Compound; Theory; Energy from the start [eV]
Si: the Si(001) surface with 1 Cl and 2 Ge added, structure 68d152; PBEsol; -1.07
HfO2: monoclinic HfO2 with 1 C and 2 F added, structure 81c18b; PBEsol; -2.54